DFT results

ordered In0.6Al0.4P in Cm, No. 8, phosphorus-site antimony (site 4 of 5), 1 out of 15 / PBE / energy of substitution 1.07 eV
ditungsten boride (W2B) in I4/mcm, No. 140, tungsten-site vanadium, 1 out of 16 / r²SCAN / energy of substitution -0.81 eV
CrBO3 in R-3c, Fe substituting for Cr, 1 in 8 / r²SCAN / energy of substitution 3.00 eV
GeSi2 in Cm, No. 8, silicon-site boron (site 8 of 8), 1 out of 16 / PBE (remark: doubtful: it includes the strain energy of another functional's geometry) / energy of substitution 0.93 eV
SnReS4 in P-6m2, No. 187, sulfur-site selenium (next to 3 Re), 1 out of 16 / SevenNet-0 (machine-learned potential) (remark: doubtful: it includes the strain energy of another functional's geometry) / energy of substitution -0.15 eV
hexagonal CdH2O2, cadmium-site calcium, 1 out of 9 / rev-vdW-DF2 / energy of substitution -4.49 eV
In3GaN4 in Pm, Cd substituting for Ga, 1 in 4 / PBE+D3 (remark: doubtful: it includes the strain energy of another functional's geometry) / energy of substitution 2.78 eV
MoSTe in P-3m1, No. 164, sulfur-site arsenic, -0.8% biaxial strain in the (0001) plane (indexed on the ordered cell), 1 in 8 / LDA (remark: doubtful: it includes the strain energy of another functional's geometry) / energy of substitution 1.58 eV